monoclinic Pu2SiO5 (C2/c, no. 15) by r2SCAN+U -> average Bader volume of Pu 19.0 Å^3, average Bader volume of Si 2.8 Å^3, average Bader volume of O 15.8 Å^3
monoclinic K2BaI4 (C2/m, no. 12) by r2SCAN+rVV10 -> electron band mass 0.79 mₑ